Computed values

compound  symmetry  system  method  remark  three-axis average of the transverse orbital MR at a field-mean free path product of 100 T nm [%]  three-axis average of the transverse orbital MR at a field-mean free path product of 1000 T nm [%]  orbital Δρ/ρ (B ∥ I, three-axis average, Bℓ = 100 T nm) [%]  orbital Δρ/ρ (B ∥ I, three-axis average, Bℓ = 1000 T nm) [%]
Ca2Pd3Ge  R-3m  r2SCAN structure  LAK + Boltzmann transport with a constant mean free path  not checked against measurements  2.8  62  1.4  27
K  Im-3m  r2SCAN structure  r2SCAN + Boltzmann transport with a constant mean free path  not checked against measurements  0.00  0.001  0.00  0.00